the gas-phase reaction Zr(OMe)4(thf) → Zr(OMe)4 + THF (thf: tetrahydrofuran) was studied in a collision-limit estimate on CCSD(T)//PBE0-D3(BJ) (remark: not checked against measurements), where its log₁₀ of the upper-bound high-pressure-limit rate coefficient in s⁻¹ at 200 °C equals 12.1. Within a collision-limit estimate on r²SCAN-D4//PBE0-D3(BJ), the gas-phase reaction [Sc(OtBu)3]2 → 2 Sc(OtBu)3 (remark: not checked against measurements) is found to have a log₁₀ of the upper-bound high-pressure-limit rate coefficient in s⁻¹ at 200 °C of -7.4, a log₁₀ of the upper-bound high-pressure-limit rate coefficient in s⁻¹ at 300 °C of -1.9 and a log₁₀ of the upper-bound high-pressure-limit rate coefficient in s⁻¹ at 400 °C of 2.0. Within a collision-limit estimate on PBE0-D3(BJ), the gas-phase reaction AlHMe2 → AlMe2 + H (remark: not checked against measurements) is found to have a log₁₀ of the upper-bound high-pressure-limit rate coefficient in s⁻¹ at 200 °C of -20.6, a log₁₀ of the upper-bound high-pressure-limit rate coefficient in s⁻¹ at 300 °C of -14.1 and a log₁₀ of the upper-bound high-pressure-limit rate coefficient in s⁻¹ at 400 °C of -9.6. Within a collision-limit estimate on r²SCAN-D4//PBE0-D3(BJ), the gas-phase reaction Rh(MeCp)(C4H6) → Rh(MeCp) + butadiene (C4H6: butadiene) (remark: not checked against measurements) is found to have a log₁₀ of the upper-bound high-pressure-limit rate coefficient in s⁻¹ at 200 °C of -17.7, a log₁₀ of the upper-bound high-pressure-limit rate coefficient in s⁻¹ at 300 °C of -10.9 and a log₁₀ of the upper-bound high-pressure-limit rate coefficient in s⁻¹ at 400 °C of -6.2.